DFT results

Calculations on Sr3W2O9 (C2/c) with r2SCAN meta-GGA yield a dω/dP of the highest-frequency phonon of 4.6 cm-1/GPa, a −∂ln ν/∂ln V for the topmost phonon mode of 0.55 and a bulk modulus (K) of 106 GPa.
With r2SCAN meta-GGA, we obtain for CaGd₂O₄ (No. 227) a dω/dP of the highest-frequency phonon of 6.0 cm-1/GPa, a −∂ln ν/∂ln V for the topmost phonon mode of 1.26, a minimum phonon Gruneisen parameter with a low-frequency cutoff of 50 cm-1 of -1.7 and a bulk modulus (K) of 114 GPa.
Calculations on Cu₆TaNbS₈ (No. 115) with r2SCAN meta-GGA yield a dω/dP of the highest-frequency phonon of 0.9 cm-1/GPa, a −∂ln ν/∂ln V for the topmost phonon mode of 0.09, a minimum phonon Gruneisen parameter with a low-frequency cutoff of 50 cm-1 of -0.06 and a bulk modulus (K) of 43 GPa.
Calculations on Tl₂TiO₃ (No. 62) with r2SCAN meta-GGA yield a dω/dP of the highest-frequency phonon of 9.2 cm-1/GPa, a −∂ln ν/∂ln V for the topmost phonon mode of 0.30 and a bulk modulus (K) of 25 GPa.